Calculated properties

crystal  case  theory  remark  change in formation energy at a hydrostatic volume change of -1.5% (charge -1, Fermi level at the valence band top) [meV]  change in formation energy at a hydrostatic volume change of +1.5% (charge -1, Fermi level at the valence band top) [meV]  change in formation energy at -2% biaxial strain in the (001) plane (charge -1, Fermi level at the valence band top) [meV]  change in formation energy at +2% biaxial strain in the (001) plane (charge -1, Fermi level at the valence band top) [meV]  change in formation energy at -1% strain under uniaxial stress along [100] (charge -1, Fermi level at the valence band top) [meV]  change in formation energy at +1% strain under uniaxial stress along [100] (charge -1, Fermi level at the valence band top) [meV]
monoclinic HfO$_2$  complex of a silicon substitutional on hafnium and a tantalum substitutional on hafnium (SiHf–TaHf), in its lowest form at each charge  HSE06  not checked against measurements  96  -77  -132  -28  104  -107